Within r²SCAN, a freestanding sheet of H2MnO2 (+1% biaxial strain in its plane) is found to have an ionisation energy of 2.21 eV.